Computed values

harmonic transition-state theory on rev-vdW-DF2 gives the reaction Mo(N(CH3)2)4* → Mo(CH3NCH2)(N(CH3)2)3* + H* on Mo/N-terminated β-Mo2N(001) (remark: this method missed its lab check on barriers) a 200 °C forward rate constant, log10(k/s⁻¹) of 7.4, a 300 °C forward rate constant, log10(k/s⁻¹) of 8.3, a 400 °C forward rate constant, log10(k/s⁻¹) of 9.0, a 300 °C reverse rate constant per site at unit coverages, log10(k/s⁻¹) of 1.4 and a base-10 logarithm of the reactive sticking coefficient at 300 °C of 0.0. PBE0-D3(BJ)//ωB97X-D3(BJ) predicts that the gas-phase reaction Si(CH3)3(OCH3) + Si(NH2)4 → Si(CH3)3(NHSi(NH2)3) + CH3OH (second reactant: a molecular model of an amino group; surface modeled: silicon nitride) (remark: not checked against measurements) has an enthalpy change from reactants to products at 298 K of 31.9 kJ mol⁻¹. RPBE//r2SCAN+rVV10 gives the etch step (*O)3TiF + HF(g) → (*O)2TiF2···*OH (HF adding across the Ti-O back bond; Ti in place of the reacting Si atom) on α-cristobalite SiO2(101) with 4.9 single silanols per nm² (1.63 nm² cell) (remark: not checked against measurements) a binding energy of the reactant to the surface (negative if bound) of 0.09 eV, a ΔE (separated reactants → product) of -0.02 eV and a product energy relative to the separated reactants at the best site found of -0.50 eV. DFT-r2SCAN predicts that MnP-type NiSi(010) with one adsorbed C atom per cell (114 Å² surface cell) (remark: not checked against measurements) has a k∥-conserving fraction of electron reflection of 0.53 and an electron interband reflection coefficient of 0.48. transition-state theory on ωB97M-V//r2SCAN+rVV10 predicts that tetrakis(dimethylamido)hafnium adsorbed on a full inhibitor layer of ethanol (bound by EtOH + OH* → C2H5O* + H2O; 4.5 per nm²) on hydroxylated m-ZrO2(-111) with 4.5 × 10¹⁴ bridging OH/cm² (lateral cell area 1.33 nm², under 10 Pa of gas) (remark: not checked against measurements; with estimated vibrations) has a log10 θeq of the intact molecule at 250 °C, neglecting reactions of -9.0. TASK on r2SCAN geometries gives S-doped GaAs (F-43m, 6.9×10²⁰ cm⁻³, 3.12% of As sites substituted) (neutral dopants on a regular lattice, r2SCAN cell of the dopant-free crystal, SOC off) (remark: the same calculation in HSE06 missed its lab check) a Moss–Burstein shift from rigid-band filling of the pure host to the same electron concentration of 0.728 eV, a m*e,opt of the undoped host in the RBA at matched carrier density of 0.209 m_0 and an unscreened Drude plasma frequency of the pure host with equivalent rigid-band electron doping of 2.13 eV. r2SCAN+rVV10//rev-vdW-DF2 predicts that the reaction CHCHC(CC)CHCHCC* + O* → CCHC(CC)CHCHCC* + OH* on Ru(0001) (remark: not checked against measurements) has a ΔE_rxn (species adsorbed separately) of 0.42 eV. transition-state theory on rev-vdW-DF2//r2SCAN+rVV10 predicts that tricarbonyl(1,3-cyclohexadiene)ruthenium adsorbed on a full inhibitor layer of acetylacetone (enol) (bound by Hacac → C5H7O2* + ½ H2; 3.4 per nm²), less one molecule per cell, on bare TiN(100) (1.78 nm² cell, gas at 10 Pa) (remark: not checked against measurements; its electronic state is in doubt; with estimated vibrations) has a log10 θeq of the intact molecule at 250 °C, neglecting reactions of -11.4. DFT-r2SCAN predicts that an O atom (bonded to 2 In and 1 Zn; 2.52 Å from the defect) at interstitial H (charge -1; as H on metal; nearest metals Zn at 1.7 Å, In at 1.9 Å, Zn at 2.3 Å, In at 2.7 Å and In at 3.3 Å) in amorphous In-Ga-Zn oxide (In:Ga:Zn = 3:1:1) (remark: not checked against measurements; a learned potential made the glass; usually not the lowest form at this charge; includes a lasting rearrangement of the glass; without the cell's charged background, about 0.2 eV higher per unit of positive charge; with the core hole its sign may differ) has a ΔEB(O 1s, initial state) with respect to the pristine-film O average of -0.21 eV and an initial-state ΔBE(O 1s) vs. the same atom without the defect of -0.16 eV. r2SCAN + Boltzmann transport with electron-phonon scattering predicts that B2 ScPd (remark: this method missed its lab check on Hall coefficients for a constant mean free path) has a low-field Hall coefficient R0 at T = 295 K of -0.225 ×10⁻¹⁰ m³/C and a phonon-limited Hall mobility μH at 295 K of 2.2 cm²/Vs. scalar-relativistic r2SCAN predicts that the isolated neutral Cu–Ag diatomic system (most stable electronic state found) has a HOMO eigenvalue at an interatomic distance of 0.3 Å of -5.07 eV, a HOMO eigenvalue at an interatomic distance of 0.35 Å of -5.73 eV, a HOMO eigenvalue at an interatomic distance of 0.4 Å of -5.76 eV, a HOMO eigenvalue at an interatomic distance of 0.45 Å of -5.85 eV, a HOMO eigenvalue at an interatomic distance of 0.5 Å of -5.09 eV and a HOMO eigenvalue at an interatomic distance of 0.6 Å of -5.04 eV. scalar-relativistic CCSD(T) predicts that the isolated neutral O–Ca diatomic system (head-on impact, CM-frame energies, lowest electronic state obtained) (remark: not checked against measurements) has a closest-approach distance at 1 eV of 1.367 Å, a closest-approach distance at 3 eV of 1.304 Å, a closest-approach distance at 10 eV of 1.156 Å, a closest-approach distance at 30 eV of 0.960 Å, a closest-approach distance at 300 eV of 0.561 Å and a closest-approach distance at 1000 eV of 0.3547 Å. a collision-limit estimate on PBE0-D3(BJ) gives the gas-phase reaction AlCl3(CO) → AlCl3 + CO (remark: not checked against measurements) an upper-bound log10 k(p→∞) at 200 °C, with k in s⁻¹ of 11.0, an upper-bound log10 k(p→∞) at 300 °C, with k in s⁻¹ of 12.0 and an upper-bound log10 k(p→∞) at 400 °C, with k in s⁻¹ of 12.8. r2SCAN+rVV10//rev-vdW-DF2 gives SiHI3/Mo3Si(110) (Si-terminated) (remark: the same calculation in rev-vdW-DF2 missed its lab check) a surface binding energy of the adsorbate, Eb (negative if bound) of -2.22 eV and a formation energy relative to HI(g), SiH4(g) and H2(g) of -4.32 eV. LAK on r2SCAN geometries predicts that an O atom (bonded to 2 In, 1 Ga and 1 Zn at 1.85 to 2.38 Å) in a-InGaZnO4 (cooling rate 3 K/ps) (pristine structure from quench run 8) (remark: such values missed their lab check; a learned potential made the glass) has an oxygen-17 quadrupolar coupling C_Q of -1.65 MHz. ωB97M-V//PBE0-D3(BJ) predicts that the gas-phase reaction Ni(EtCp)2 → Ni(cyclo[C(CH2)CHCHCHCH])(EtCp) + CH3 (remark: not checked against measurements) has a molar enthalpy of reaction at 298 K of 304.5 kJ mol⁻¹. LDA on r2SCAN geometries predicts that the (111) coherent twin boundary in GaAs (space group F-43m) (rotation twin, n = 2×10²⁰ cm⁻³) (remark: not checked against measurements) has a planar fault energy of 24.3 mJ/m². DFT-r2SCAN gives an O atom (bonded to 2 In, 1 Ga and 1 Zn; 2.45 Å from the defect) at an O vacancy holding one H (charge +1; as H on metal; the missing O was bonded to 1 In, 1 Ga and 2 Zn; nearest metals Zn at 1.6 Å, In at 2.0 Å, Ga at 2.5 Å, Zn at 3.1 Å and Zn at 3.3 Å) in amorphous In-Ga-Zn-O (In:Ga:Zn = 1:1:2) (remark: not checked against measurements; a learned potential made the glass; includes a lasting rearrangement of the glass; without the cell's charged background, about 0.2 eV higher per unit of positive charge; with the core hole its sign may differ) a ΔEB(O 1s, initial state) with respect to the pristine-film O average of -0.15 eV and an initial-state ΔBE(O 1s) vs. the same atom without the defect of 0.07 eV. HSE06 on r2SCAN geometries predicts that a Zn atom (bonded to 4 O at 1.88 to 2.14 Å) in amorphous oxide of In and Zn in the atomic ratio 5:1 (pristine structure from quench run 2) (remark: such values missed their lab check; a learned potential made the glass; the sign means little, as η is near 1) has a zinc-67 quadrupolar coupling C_Q of -24.1 MHz. B2GP-PLYP-D3(BJ)//ωB97X-D3(BJ) gives the gas-phase ion-pair formation e⁻ + GaMe2(SiMe3) → GaMe(SiMe3)⁺ + CH3⁻ + e⁻ (remark: not checked against measurements) a thermochemical onset at 0 K of 8.51 eV. PBE0-D3(BJ)/SMD//B3LYP-D4 gives the aqueous cleavage of the Al-N bond of Al(OH)2(H2O)-NHAl(OH)2(H2O) (a cluster model of AlN) by HF (3 further explicit waters, etchant at 1 mol/L, a path on which the metal first binds the new group) (remark: this method missed its lab check; the metal has fewer neighbors than in many solids, so may react far more easily than its film; the metal may hold too few waters; ωB97M-V's barriers on metals are below measured ones; forms with a further bridge, which can be much lower, were left out) a largest free energy barrier at 25 °C measured from the reactants or any preceding minimum of 52.1 kJ mol⁻¹ and a log10 k (Eyring, per bond, k in s⁻¹, 25 °C, 1 M etchant) of 3.7. HSE06 on r2SCAN+rVV10 geometries predicts that zinc substituting for aluminum at the 180-degree domain wall on (21-30) in wurtzite AlN (IDB* model, kink interval 2½ cells, step mechanism: kink motion, charge: -1, wall area per defect: 82 Å²) (remark: not checked against measurements) has an Eb of the pristine domain wall (same wall area) of 1.011 eV. ωB97M-V/SMD//B3LYP-D4 gives hydrolysis of the Si–O bond in the SiO2 cluster model Si(OSiH3)2(OH)-OSiH3 by H2O in aqueous solution (model with 3 extra explicit waters, reacting associatively in pure water) (remark: this method missed its lab check) a relative free energy of the product complex (PC) at 25 °C, with the sum of the isolated reactants set to zero of 25.6 kJ mol⁻¹. DFT-r2SCAN predicts that an O atom (bonded to 3 In and 1 Zn; 2.59 Å from the defect) at an O vacancy holding two H (charge 0; as two H on metals; the missing O was bonded to 3 In and 1 Ga; nearest metals Ga at 1.9 Å, In at 2.3 Å, In at 2.6 Å, In at 2.6 Å and Ga at 3.3 Å) in amorphous In-Ga-Zn-O (In:Ga:Zn = 2:1:2) (remark: such values missed their lab check; a learned potential made the glass) has an oxygen-17 quadrupolar coupling C_Q of -1.79 MHz and an asymmetry parameter η of the electric field gradient tensor of 0.67.